1. the reaction RuCl2(CO)2* → RuCl2(CO)* + CO* on Ru(0001): RPBE//rev-vdW-DF2 activation energy from the adsorbed reactant 0.52 eV
2. SiH2N(CH3)2* → N(CH3)2* + SiH2* on Mo(111): optB88-vdW//rev-vdW-DF2 (remark: the same calculation in rev-vdW-DF2 missed its lab check) activation energy from the adsorbed reactant 0.60 eV